r2SCAN+rVV10 predicts that neutral Al_Co in AlCo₂Ge in P4/mmm (32-atom cell) has a mean density of states in a window of roughly ±0.4 eV centred on E_F of 0.514 states/eV per atom. vdW-DF2 gives Sc4IrAu2In in C2/m a mean density of states in a window of roughly ±0.4 eV centred on E_F of 0.714 states/eV per atom. TPSS gives BGaSb₂ in R3m a mean density of states in a window of roughly ±0.4 eV centred on E_F of 0.102 states/eV per atom. MGGAC gives a neutral Ni vacancy in RhNiAuIn in F-43m (32-atom cell) a mean density of states in a window of roughly ±0.4 eV centred on E_F of 0.550 states/eV per atom. LDA gives Au_Pd (site 2 of 5) in Pd₁₄ScZn in P4/mmm (3.57% Au) a mean density of states in a window of roughly ±0.4 eV centred on E_F of 1.088 states/eV per atom. BEEF-vdW gives CoNi₂Y₃ in P4/mmm a mean density of states in a window of roughly ±0.4 eV centred on E_F of 0.643 states/eV per atom, a spin polarization near E_F of -0.64 % and a maximum local spin moment of 0.738 μ_B. r2SCAN+SOC gives Au₂Sn₂Sr₃ in C2/m a mean density of states in a window of roughly ±0.4 eV centred on E_F of 0.447 states/eV per atom. PBEsol gives Pt_Cu (site 2 of 3) in Cu₃GaSr₄ in Pmm2 (1 in 12) a mean density of states in a window of roughly ±0.4 eV centred on E_F of 0.651 states/eV per atom. rVV10 gives S₄Se₄VW₃ in Cm a mean density of states in a window of roughly ±0.4 eV centred on E_F of 0.343 states/eV per atom. optB88-vdW predicts that HfMoSe₈SnZr in P-1 has a mean density of states in a window of roughly ±0.4 eV centred on E_F of 0.455 states/eV per atom. LDA predicts that Co₂NbTi₃ in P4/mmm has a mean density of states in a window of roughly ±0.4 eV centred on E_F of 1.113 states/eV per atom. vdW-DF3-opt2 predicts that Sn₂Ta in P3₁12 has a mean density of states in a window of roughly ±0.4 eV centred on E_F of 0.430 states/eV per atom. PBEsol predicts that Au₅Fe in C2/m has a mean density of states in a window of roughly ±0.4 eV centred on E_F of 0.630 states/eV per atom, a spin polarization near E_F of -53.84 % and a maximum local spin moment of 2.993 μ_B. HSE06 gives LaPb₄Ru₄Si₄Y₃ in Cm a mean density of states in a window of roughly ±0.4 eV centred on E_F of 0.300 states/eV per atom and an E_mix (ref. LaRuPbSi and YRuPbSi, both P21/m) of 6.682 meV atom⁻¹. r2SCAN gives Zr_V (site 2 of 3) in Ba₅O₁₄V₅ in P-3m1 (1 in 5) (remark: doubtful) a mean density of states in a window of roughly ±0.4 eV centred on E_F of 0.292 states/eV per atom, a spin polarization near E_F of 20.21 %, a total spin moment per cell of 3.069 μ_B and a maximum local spin moment of 1.831 μ_B. MVS predicts that neutral V_Ga (site 2 of 3) in Ca₂Ga₄SnZn₃ in P-4m2 (30-atom cell) has a mean density of states in a window of roughly ±0.4 eV centred on E_F of 0.239 states/eV per atom.